Crystal	Space group	Functional	Remark	Formation energy [eV/atom]	lab value
quadruple perovskite CaCu$_3$Ru$_4$O$_{12}$	-	SevenNet-l3i5 (machine-learned potential)	-	-1.0	-
La$_2$YNbO$_7$	No. 40	DFT (LDA)	-	-3.7	-
SrCaSn$_2$O$_6$	No. 121	DFT-PBEsol	doubtful: it includes the strain energy of another functional's geometry	-2.3	-
BaMnSb2	I4/mmm	DFT-PBEsol	-	-0.5	-
ZrPtGeSi	No. 6	PW91	doubtful: it includes the strain energy of another functional's geometry	-0.5	-
GeSi$_{13}$	No. 146	DFT (r2SCAN)	-	0.0	-
Ag$_2$CuSn	No. 119	AM05	-	0.0	-
HfSi$_4$C$_5$	No. 82	SevenNet-l3i5 (machine-learned potential)	-	-0.2	-
HfZrO$_4$	No. 65	vdW-DF-cx	doubtful: it includes the strain energy of another functional's geometry	-3.6	-
NbP	I41md	DFT-PBEsol	-	-1.1	-
ZnGeAs$_2$	No. 115	PET-OMAD-S (machine-learned potential)	-	-0.1	ZnGeAs2 (I-42d): formation enthalpy -73.2 kJ/mol, or -0.19 eV/atom
GaScO$_3$	No. 148	MACE-MPA-0+D3(BJ) (machine-learned potential)	-	-2.9	-
ScZrPt$_4$	No. 216	DFT-PBE	doubtful: it includes the strain energy of another functional's geometry	-0.8	-
CuAlO$_2$	No. 99	LAK	doubtful: it includes the strain energy of another functional's geometry	-1.6	-
Co$_2$NiGe$_6$	No. 164	DFT (LDA)	-	-0.3	-
KLaHf2O6	P4/mmm	DFT (LDA)	doubtful: it includes the strain energy of another functional's geometry	-3.6	-